{"compound": "zincblende SiGe", "system": "pair made of P incorporated on the Ge sublattice and Sb incorporated on the Si sublattice, an ordered alloy, charge +1, spin 1/2, about C3v symmetry, nucleus: Sb with 3 Ge at 2.61 Å and 1 P at 2.76 Å, part of the defect, 2.76 Å from the atom with the most spin", "method": "PBEsol on HSE06 geometries", "¹²¹Sb quadrupolar coupling constant C_Q [MHz]": -161, "Voronoi spin population of the atom [electrons]": 0.177}